| formula | symmetry | functional | remark | result |
|---|---|---|---|---|
| In2TeSe2 | R3m | r²SCAN+rVV10 | - | atomic volume 29 Å3/atom |
| Pb2SnF6 | Aem2 | r²SCAN+rVV10 | - | net magnetic moment μ 0.0 μ_B/atom |
| CsP4O6Cl | P6/mmm | the Bethe-Salpeter equation (on r²SCAN's bands) | - | Bethe-Salpeter binding energy Eb of the first singlet exciton 0.737 eV; energy offset ΔE of the lowest optically bright exciton from the lowest singlet state 0.000 meV; energy spacing from the lowest singlet exciton (S1) to the first nondark one 0.000 meV; total oscillator strength per unit volume of the lowest-energy bright exciton 5.56 per nm³; f_osc (first bright exciton, optimal polarization) 8.3 per nm³; singlet–triplet energy gap ΔEST 647.3 meV |
| rubidium hydrosulfide | #11 | a calculation of effective masses (r²SCAN on HSE06's structure, without spin-orbit coupling) | - | average hole effective mass (r2SCAN) 2.17 mₑ; electron density-of-states effective mass 0.41 mₑ; minimum directional electron effective mass 0.39 mₑ; largest principal value of the conduction-band effective mass tensor 0.48 mₑ; CB to CB+1 separation ΔE at the CBM k-point 0.66 eV; density of states effective mass of holes mdh 2.37 mₑ |
| Li2MgIrGe | R3m | DFT-PBE | - | volumetric mass density 6.69 g cm⁻³; energy above the lowest-energy combination of other phases -6 meV per atom; E_coh per atom 3.56 eV/atom; D(EF) 0.21 per eV per atom |
| LaCoBe2 | #160 | r²SCAN+rVV10 | - | atomic volume 16 Å3/atom |
| Na4LiMg2AlF12 | #2 | DFT-r2SCAN | without LO-TO splitting | ω_max(Γ) 625 1/cm |
| GeIBr | #62 | DFT-HSE06 | - | calculated smallest valence-to-conduction band separation at the same k-point 3.15 eV |
| RbAu3Zn4 | #123 | DFT-r2SCAN | - | volumetric mass density 9.19 g cm⁻³; energy above the lowest-energy combination of other phases 88 meV per atom; E_coh per atom 2.30 eV/atom; D(EF) 0.38 per eV per atom |
| NaZnScTe3 | #63 | DFT-HSE06 | - | calculated band gap Eg 1.6 eV |
| ordered CdSiSb0.4As1.6 | #82 | DFT-r2SCAN | - | volumetric mass density 5.11 g cm⁻³; energy above the lowest-energy combination of other phases 25 meV per atom; E_coh per atom 2.99 eV/atom |
| Mg2MnSbN | P4/mmm | LAK | - | calculated Eg,dir − Eg (LAK) 0.35 eV |